First-principles data

With r2SCAN, we obtain for cleavage through a sheet of Mo on Cu sites in the (100) plane of copper in Fm-3m (3.92 Mo atoms/nm² (1 per 4 primitive in-plane cells), charge-neutral supercell, cleavage plane between atomic layers 1.79 Å apart, Mo in the crystal prior to cleavage) (remark: estimated from the stress that remains) an elongation along the sheet normal of 0.17 Å.
With r2SCAN, we obtain for cleavage through a sheet of W on Al sites in the (111) plane of aluminium in Fm-3m (3.63 W atoms/nm² (1 per 4 primitive in-plane cells), charge-neutral supercell, cleavage plane between atomic layers 2.30 Å apart, W in the crystal prior to cleavage) (remark: estimated from the stress that remains) an elongation along the sheet normal of -0.05 Å.